{"formula": "CaInFeF6", "sg": "P3m1", "xc": "HSE06", "remark": "doubtful: two programs disagree under PBEsol", "mean distance from the Ca site to its 12 nearest neighbours [Å]": 3.024}